Simulation summary

Within r2SCAN+rVV10//rev-vdW-DF2, CH2NH adsorbed on Al-terminated γ-TiAl(110) (remark: the same calculation in rev-vdW-DF2 missed its lab check; the slab's lower magnetic state isn't used) is found to have an adsorption energy (negative if bound) of -1.77 eV and a formation energy (against CH4(g), NH3(g) and H2(g)) of 0.92 eV.
Rh(C<sub>2</sub>H<sub>5</sub>)(CO)<sub>2</sub>* + H* -> Rh(CO)<sub>2</sub>* + C<sub>2</sub>H<sub>6</sub>* on Rh (111) was studied in harmonic transition-state theory on optB88-vdW//rev-vdW-DF2 (remark: the same calculation in rev-vdW-DF2 missed its lab check on barriers), where its log10 of the forward rate constant in s⁻¹ (200 °C, per site at unit coverages) equals 3.6, its log10 of the forward rate constant in s⁻¹ (300 °C, per site at unit coverages) equals 5.6, its log10 of the forward rate constant in s⁻¹ (400 °C, per site at unit coverages) equals 7.0 and its log10 of the backward rate constant in s⁻¹ (300 °C, per site at unit coverages) equals 4.7.
the reaction SiHFCl(g) → SiHF(g) + Cl(g) was studied in ωB97M-V//ωB97X-D3(BJ) (remark: not checked against measurements), where its bond dissociation energy at 0 K equals 3.27 eV.
The reaction [C6H13S]* + MoCl5 → Cl* + [C6H13S]MoCl4 at a full inhibitor layer of hexanethiol (bound by HexSH → C6H13S* + ½ H2; 5.6 per nm²) on clean (100) surface of TiN (simulation cell cross-section 1.78 nm²) was studied in r2SCAN+rVV10 (remark: not checked against measurements), where its reaction energy (from the separated reactants to the separated products) equals 0.58 eV.